DFT results

PET-OMat, quasi-harmonic to first order, on a structure that the potential relaxed and DFT didn't gives ThBi2 [P4/nmm] a thermal expansion along c at 300 K by a learned potential of -1.3 10⁻⁶/K.
a learned potential, quasi-harmonic to first order, on a structure that the potential relaxed and DFT didn't gives Sm₂GeMoO₈ [I-4m2, no. 119] a thermal expansion along c at 300 K by a learned potential of 7.6 10⁻⁶/K.
a learned potential, quasi-harmonic to first order, on a structure that the potential relaxed and DFT didn't predicts that ZrFe₄As₂ [P4₂/mnm, no. 136] has a thermal expansion along c at 300 K by a learned potential of 4.9 10⁻⁶/K.
PET-OMat, quasi-harmonic to first order, on a structure that the potential relaxed and DFT didn't gives CeTcFeB₆ [Imm2, no. 44] a thermal expansion along c at 300 K by a learned potential of 5.3 10⁻⁶/K.